formula & system & theory & remark & quadrupole coupling C_Q of ¹⁷O [MHz] \\
\hline
amorphous InGaZnO4 & O atom (bonded to 1 In, 1 Ga and 2 Zn at 1.87 to 2.12 Å), defect-free, quenched sample 6 & r2SCAN with semicore states & such values missed their lab check; a learned potential made the glass & 3.51 \\